First-principles data

PBEsol on HSE06 bands + spin-orbit coupling gives holes in monoclinic HfO₂ (remark: At their thermal speed the carriers would travel less than 0.5 nm between collisions, so transport in bands, which the calculation assumes, doesn't hold) a DOS effective mass including valley degeneracy at 300 K of 3.6 mₑ, an effective density of states N_eff at 300 K of 17 ×10¹⁹ per cm³, a modeled Seebeck coefficient at a carrier concentration of 1 × 10¹⁸ cm⁻³ and 300 K of 610 μV K⁻¹, a modeled (S²σ)_max at 300 K of 3.6 μW/(cm K²), an ε_∞ of 4.20 and an ε_s of 18.9. HSE06 + spin-orbit coupling gives orthorhombic ThReB₄ in Cmmm a 300 K conductivity-to-relaxation-time ratio (undoped) of 180 ×10¹⁸ per Ω m s, a 600 K conductivity-to-relaxation-time ratio (undoped) of 180 ×10¹⁸ per Ω m s and a 900 K conductivity-to-relaxation-time ratio (undoped) of 180 ×10¹⁸ per Ω m s. HSE06 + spin-orbit coupling predicts that holes in rhombohedral Cu₃VTe₃S in R3m has a S at carrier concentration 1e+18 cm⁻³ and T = 300 K of 378 μV K⁻¹, a S at carrier concentration 1e+19 cm⁻³ and T = 300 K of 188 μV K⁻¹, a S at carrier concentration 1e+20 cm⁻³ and T = 300 K of 61 μV K⁻¹ and a S at carrier concentration 1e+21 cm⁻³ and T = 300 K of 41 μV K⁻¹. r2SCAN + spin-orbit coupling gives mobile electrons in cubic Zn₄P₆N₁₂S in I4̄3m a S at carrier concentration 1e+18 cm⁻³ and T = 900 K of -644 μV K⁻¹, a S at carrier concentration 1e+19 cm⁻³ and T = 900 K of -447 μV K⁻¹, a S at carrier concentration 1e+20 cm⁻³ and T = 900 K of -260 μV K⁻¹ and a S at carrier concentration 1e+21 cm⁻³ and T = 900 K of -132 μV K⁻¹. r2SCAN meta-GGA predicts that Zn2OSe in I-42d has a n (E ⊥ c) of 2.445 and a refractive index n_c (E ∥ c) of 2.495. r2SCAN meta-GGA gives tetragonal BaMn₂P₂ in I4/mmm a 1D u_rms(Ba) at 298 K of 0.109 Å, a 1D u_rms(Mn) at 298 K of 0.088 Å and a 1D u_rms(P) at 298 K of 0.089 Å. HSE06 + spin-orbit coupling predicts that mobile electrons in monoclinic Mg₅Si₂O₈F₂ in P2₁/c has a S at carrier concentration 1e+18 cm⁻³ and T = 600 K of -477 μV K⁻¹, a S at carrier concentration 1e+19 cm⁻³ and T = 600 K of -282 μV K⁻¹ and a S at carrier concentration 1e+20 cm⁻³ and T = 600 K of -112 μV K⁻¹. r2SCAN meta-GGA predicts that tetragonal Nb₂RuPdSn₂ in I4̄2d (remark: signs depend on the cell's orientation) has an electronic EO coefficient r63^el of 1.55 pm/V and an electronic EO coefficient r41^el of 1.55 pm/V. r2SCAN meta-GGA gives rhombohedral ordered Mg₀.₅Hg₀.₅S in R3m (T/K = 300) an upper cut-off frequency enclosing 50% of the integrated spectral thermal conductivity κ(ω) for 100 nm grains of 108 cm^-1 and an upper cut-off frequency enclosing 90% of the integrated spectral thermal conductivity κ(ω) for 100 nm grains of 157 cm^-1. HSE06 hybrid DFT gives the 4f7/2 core orbital of tantalum in M-type LuTaO₄ in C2/c a binding energy with respect to the top of the valence band of 22.60 eV. r2SCAN + spin-orbit coupling predicts that electrons in InO(OH) in Pmn21 has a S at carrier concentration 1e+18 cm⁻³ and T = 900 K of -467 μV K⁻¹, a S at carrier concentration 1e+19 cm⁻³ and T = 900 K of -273 μV K⁻¹ and a S at carrier concentration 1e+20 cm⁻³ and T = 900 K of -107 μV K⁻¹. r2SCAN meta-GGA predicts that AuSn in P21/m has a lattice vibrational free energy at 50 K of 13 meV atom⁻¹, a lattice vibrational free energy at 100 K of 3 meV atom⁻¹, a lattice vibrational free energy at 200 K of -33 meV atom⁻¹, a lattice vibrational free energy at 298 K of -80 meV atom⁻¹, a lattice vibrational free energy at 600 K of -271 meV atom⁻¹ and a lattice vibrational free energy at 1000 K of -584 meV atom⁻¹. r2SCAN+U and HSE06 predicts that elpasolite K₂NaCrF₆ (remark: has imaginary modes) has a static relative permittivity of 6.8. HSE06 hybrid DFT gives orthorhombic Ca₂ScGaS₅ in Cmc2₁ an ε_∞ of 5.48, a refractive index of 2.34, a double refraction of 0.067, a sub-bandgap reflectance of 0.161 and an optical polarizability of 27.1 Å³ per formula unit. r2SCAN+U and HSE06 gives Na2MnGeO4 in Pc (remark: signs depend on the cell's orientation) a piezoelectric polarisation per unit strain, e11 of -0.90 C/m², a piezoelectric polarisation per unit strain, e12 of 0.37 C/m², a piezoelectric polarisation per unit strain, e13 of 0.45 C/m², a piezoelectric polarisation per unit strain, e15 of 0.01 C/m², a piezoelectric polarisation per unit strain, e24 of 0.01 C/m² and a piezoelectric polarisation per unit strain, e26 of 0.30 C/m². r2SCAN meta-GGA gives tetragonal Sr₃BN₃ in P4/mmm (T/K = 300) a κ_L of 4.8 W/(m·K), an isotopically pure κ_ph of 4.8 W/(m·K), a κ_L at 100 nm grain size of 3.6 W/(m·K), a lattice thermal diffusivity (D_lat) of 2.5 mm²/s, a ρc_v of 1.89 MJ/(m³ K) and a heat-capacity-weighted anharmonic phonon linewidth as a percentage of frequency of 2.7. r2SCAN meta-GGA gives CaSbF5 in Cc a C46 of -3.0 GPa. r2SCAN+rVV10 gives trigonal Ca₂Ga₂Se₂S₃ in P3̄m1 (T/K = 300) an upper cut-off frequency enclosing 50% of the integrated spectral thermal conductivity κ(ω) for 100 nm grains of 74 cm^-1 and an upper cut-off frequency enclosing 90% of the integrated spectral thermal conductivity κ(ω) for 100 nm grains of 138 cm^-1. HSE06 hybrid DFT gives monoclinic CoAsO₄ in C2/m an ε_∞ of 4.37, a refractive index of 2.09, a double refraction of 0.674, a sub-bandgap reflectance of 0.124 and an optical polarizability of 7.74 Å³ per formula unit. r2SCAN meta-GGA predicts that tetragonal ordered CuGa₀.₅Al₀.₅Se₂ in I4̄ has a C11 of 97.2 GPa, a C12 of 56.5 GPa, a C13 of 58.5 GPa, a C33 of 98.3 GPa, a C44 of 43.5 GPa and a C66 of 43.3 GPa. r2SCAN meta-GGA predicts that rhombohedral MgIn₂HfO₆ in R3 (T/K = 300) has a third-order force as a percentage of the second-order force for classical thermal displacements of 16, a four-phonon scattering as a percentage of all scattering of heat-carrying phonons of 4 and a percentage contribution of tunneling to thermal conductivity of 3. r2SCAN meta-GGA gives Ti2Ni2InSb in I-42d a maximum longitudinal piezoelectric modulus e of 0.87 C/m², a largest longitudinal piezoelectric charge coefficient of 6.2 pC/N, a maximum shear piezoelectric coefficient d of 11.0 pC/N, a hydrostatic d coefficient magnitude of 0.0 pC/N, a largest longitudinal piezoelectric voltage constant of 22.5 mV m/N and a highest thickness coupling coefficient k_t² of 1.2 %. r2SCAN meta-GGA gives Pr2Ta2O7Cl2 in C2/m (at 300 K) an a-axis lattice thermal conductivity of 4.5 W/(m·K), a κ_L,b of 11 W/(m·K) and a lattice thermal conductivity along the c axis of 4.3 W/(m·K). r2SCAN+rVV10 predicts that orthorhombic SrLaCuTe₃ in Cmcm (remark: has imaginary modes) has a most negative phonon frequency of -17 cm^-1, an upper limit of the phonon spectrum of 175 cm^-1 and a highest zone-centre LO frequency of 175 cm^-1.